## Ru(0001), with a quarter layer of O in hcp hollows (2×2), surface Ru atom (bonded to 2 H, O and 9 Ru; 1.1 Å below the adsorbate-free surface's top heavy atom) beside reacted AsH3 (split into As (on Ru) and 3 × H (on Ru)), coverage 0.99 per nm²
r2SCAN on r2SCAN+rVV10 geometries results
remark: other products may be lower
Bader charge of Ru (ground state): 0.33 e
Bader charge of Ru (with the core hole, counting its charge): 0.01 e